orthorhombic lanthanum gallium oxide / a photovoltaic cell's simulation (drift-diffusion, with HSE06's gap and AMSET on r2SCAN's bands) / solar cell efficiency 0 %